First-principles data

Compound  Space group  System  experiment  Theory  Remark  Result
Pt4CuAl  Cmmm, no. 65  -  -  PBEsol  -  E_form -0.50 eV atom⁻¹
lanthanum sesquiselenide  I-42d, no. 122  -  La2Se3 (I-43d): band gap = 2.3 eV  HSE06  -  calculated band gap with SOC 2.23 eV
BiInOF4  P21/c, no. 14  -  -  r2SCAN+rVV10  -  average volume per atom 13.6 Å^3/atom
(001) La2SnO surface  P4/nmm, no. 129  -  -  r2SCAN  -  surface energy γ 0.48 J/m^2
ordered Hf0.5Ti0.5Pb  I4/mmm, no. 139  -  -  r2SCAN  -  volumetric mass density 11.97 g/cm^3; energy relative to competing phases 214 meV per atom; cohesive energy 4.09 eV atom⁻¹; DOS(EF) 0.52 per eV per atom
RbLiMg2Al2V4Si16O48  P-1, no. 2  -  -  HSE06  -  calculated minimum direct band gap 4.68 eV
Mg2Be6Te3Se5  Pm, no. 6  -  -  r2SCAN+rVV10  -  calculated minimum direct band gap 3.11 eV
Fe5Pt3  Cmmm  -  -  r2SCAN  -  volumetric mass density 13.22 g/cm^3; energy relative to competing phases 32 meV per atom; cohesive energy 5.29 eV atom⁻¹; DOS(EF) 0.55 per eV per atom
Na2Cu(SO4)2  C2/m, no. 12  -  -  r2SCAN+U  -  volumetric mass density 2.97 g/cm^3; energy relative to competing phases 18 meV per atom
LiSrLaMg3N4  C2/m, no. 12  -  -  r2SCAN  -  total magnetic moment per atom 0.00 μB/atom
KNaInAlF6  F-43m, no. 216  -  -  r2SCAN+rVV10  -  G 23 GPa; Young's modulus 61 GPa
BaGd2NiO5  Immm, no. 71  -  -  r2SCAN  -  bulk modulus B0 140 GPa
CuBe2P2N5  C2221, no. 20  -  -  DD-r2SCANH with spin-orbit coupling  -  minimum direct energy gap less the fundamental gap with the dielectric-dependent hybrid DD-r²SCANH 0.12 eV
Ti8Sn16O47S  Amm2, no. 38  -  -  HSE06  -  calculated VBM–CBM gap 2.60 eV
Pd5Be4P  P4/mmm, no. 123  -  -  r2SCAN  -  volumetric mass density 7.86 g/cm^3; cohesive energy 4.43 eV atom⁻¹; DOS(EF) 0.309 per eV per atom
K15O8  F-43m  -  -  r2SCAN  -  average volume per atom 22.2 Å^3/atom
W3TeS5  Cm, no. 8  -  -  r2SCAN+rVV10  -  volumetric mass density 7.93 g/cm^3; energy relative to competing phases 23 meV per atom; cohesive energy 5.52 eV atom⁻¹
(001) YPaAs2 surface  I41/amd, no. 141  -  -  RPBE  -  ΔE_H (RPBE) 0.19 eV; ΔE_ads(CO) at the RPBE level -0.67 eV; ΔE_H* − ΔE_CO* from RPBE 0.86 eV
DyIn3O6  I212121, no. 24  -  -  r2SCAN  4f moments left out  total magnetic moment per atom 0.00 μB/atom
Co16CP15  Cm, no. 8  -  -  PBEsol  -  volumetric mass density 6.76 g/cm^3; energy relative to competing phases 62 meV per atom; DOS(EF) 0.51 per eV per atom
Mg17AlTe18  P2/m  Na on Mg's site  -  the study of a defect (r2SCAN, against HSE06's band edges)  -  impurity formation energy for a Fermi level at the center of the band gap -0.18 eV
Na4Sn3GeP4  R3m, no. 160  -  -  HSE06  -  calculated minimum direct band gap 1.55 eV
Ni2Pd4AlSi5  Pmc21, no. 26  -  -  r2SCAN  -  total magnetic moment per atom 0.00 μB/atom
Ca2Nd2FeNb3O14  P2/c, no. 13  -  -  r2SCAN+U (on a learned potential's structures, which DFT didn't relax again where its forces were small, with any size correction from that potential's own relaxations)  here with no correction for the supercell's size  hydrogen interstitial migration energy for three-dimensional diffusion 1.1 eV
Mg4Pd5Sb4  P-43m  -  -  r2SCAN+rVV10  -  volumetric mass density 7.33 g/cm^3; energy relative to competing phases 13 meV per atom; cohesive energy 3.76 eV atom⁻¹; DOS(EF) 0.36 per eV per atom
Sn2(AsO4)(PO4)(OH)2·2H2O  P1, no. 1  -  -  r2SCAN  -  bulk modulus B0 50 GPa
TiRu2Al5Si  C2, no. 5  -  -  r2SCAN  -  average volume per atom 14.2 Å^3/atom
scandium sesquitelluride  R-3m, no. 166  -  -  HSE06  -  calculated minimum direct band gap 1.93 eV; calculated band gap with SOC 0.81 eV
(100) Tm3Pt3Ga8 surface  Immm, no. 71  -  -  r2SCAN  -  work function Φ 4.22 eV
Ce8Pt2ZrO20  Cmmm  -  -  r2SCAN  -  E_form -3.26 eV atom⁻¹
Cs2Sr2Te3  R-3m, no. 166  -  -  vdW-DF-cx  -  total magnetic moment per atom 0.00 μB/atom
(20-1) thallium(I) tungstate surface  C2, no. 5  -  -  r2SCAN  perhaps lowered by a distortion  surface energy γ 0.20 J/m^2